| crystal | system | method | remark | E(initial) w.r.t. isolated neutral DB + gas-phase H2 + hole at E_VBM(Ge) [eV] |
|---|---|---|---|---|
| a Ge dangling bond (backed by two Ge and one O) near the interface of GeO2 on Ge(001) | 0.9 Å into the Ge from interface 1, total charge +1, reaction: Ge-H + H on an anion → bare Ge + H2 | r²SCAN | one path at one site in one model; the reactants have a lower arrangement; not checked against measurements | -0.26 |